Computed values

CsGa4Rb3S8 (C2, no. 5)
functional: PBE+D3
formation energy: -1.25 eV/atom

C2Ge8SiSn (Cm, no. 8)
functional: AM05
density of states within about 0.4 eV of the Fermi level: 0.091 states/eV per atom

Cd2MnS3 (Imm2), (010) surface, 12.1 Å film
functional: PBE
remark: doubtful: it includes the strain energy of another functional's geometry
surface energy: 0.37 J/m2

cubic tin telluride
functional: PBE
lattice constant a: 6.406 Å
density: 6.224 g/cm³
mean distance to the nearest neighbour: 3.203 Å
mean distance from Sn to its 6 nearest neighbours: 3.203 Å
measured: a = 6.28 Å (cubic), density 6.5 g/cm³ (cubic, 298 K)

GeSb2Se4 (R-3m, no. 166), neutral vacancy on the Se sublattice (V_Se) (next to 3 Ge and 3 Se), 28 atoms/cell
functional: SCAN
density of states within about 0.4 eV of the Fermi level: 0.341 states/eV per atom

gold, film with its surfaces parallel to the (111) planes, thickness of about 12 Å, with substitution of the outermost Au by Ag
functional: PBEsol
work function: 4.77 eV

Al2Cu (C2/m, no. 12), (001) surface, thickness t = 13.5 Å
functional: r2SCAN+rVV10
density of states within about 0.2 eV of the Fermi level: 0.298 states/eV per atom

SnGeSi (C2/m), (001) surface, 5.3 Å film, hydrogen-capped
functional: PBE+D3(BJ)
remark: doubtful: it includes the strain energy of another functional's geometry
surface energy relative to the bulk and H2 molecules: 0.713 J/m²